DFT results

H–Si(100)(2×1) with one Si–H bond per dimer atom, S atom (in ClOS; bonded to O and Cl) of reacted SOCl2 (split into ClOS (on Si) and Cl (on Si)), at a coverage of 0.85/nm² by r2SCAN ΔSCF on r2SCAN+rVV10 geometries (remark: not checked against measurements; other products may be lower; less sure, as electrons probably drifted into a level that the hole pulls down) → ΔEb(S 2p3/2) relative to the S site with bonds to O and 2 Cl in an isolated SOCl2 molecule -5.06 eV, final-state (screening) part of the S 2p3/2 shift (relative to S bonded to O and 2 Cl in gaseous SOCl2) -2.15 eV